Compound	Space group	System	Functional	Result	measured
Mn$_{2}$O$_{4}$Sr	P$\bar{1}$	-	r²SCAN+U+rVV10	density 4.70 g cm⁻³; energy relative to competing phases 28 meV atom⁻¹	-
Bi$_{2}$GdLi$_{2}$Na	P$\bar{3}$m1	-	r²SCAN	density 6.91 g cm⁻³; energy relative to competing phases -5 meV atom⁻¹; cohesive energy 2.91 eV/atom	-
In$_{4}$Lu$_{3}$RhRu	P$\bar{6}$	-	r²SCAN	computed energy band gap 0.0 eV	-
GeLuRh	P$\bar{6}$2m	-	r²SCAN	magnetization M 0.0 μB/atom	-
CoF$_{4}$	P2$_{1}$/c	-	r²SCAN+U	volume 12 Å³ per atom	-
GeMnO$_{4}$	I4$_{1}$md	start: HSE06	G0W0@HSE06	QP energy gap E$_{g}$ from HSE06-based G0W0 2.69 eV; G0W0/HSE06 lowest spin-allowed direct bandgap 3.01 eV; splitting between majority- and minority-spin conduction band edges in HSE06-based G0W0 0.00 eV; valence band edge spin splitting (HSE06+G0W0) 0.00 eV	-
H$_{2}$MgRh$_{7}$	P4/mmm	-	GGA-PBE	computed energy band gap 0.0 eV	-
Ba$_{5}$Bi$_{2}$Tl	I4/mcm	-	r²SCAN	magnetization M 0.0 μB/atom	-
KBF4	P4/n	-	r²SCAN	density 2.69 g cm⁻³; energy relative to competing phases 26 meV atom⁻¹; cohesive energy 4.99 eV/atom	KBF4 (orthorhombic, Pnma): density = 2.498 g/cm³
Pt$_{3}$Rb$_{2}$S$_{4}$	Fmmm	-	HSEsol	magnetization M 0.0 μB/atom	-
NaFe11O16	P2/m	-	r²SCAN+U	volume 11 Å³ per atom	-
FeLi$_{2}$O$_{4}$	Fddd	-	r²SCAN+U	formation enthalpy -1.4 eV/atom	-